Q: What does DFT-HSE06 give for CdZn<sub>2</sub>O<sub>3</sub> [Cc, #9]?
A: The calculated E<sub>g</sub>^dir is 1.72 eV.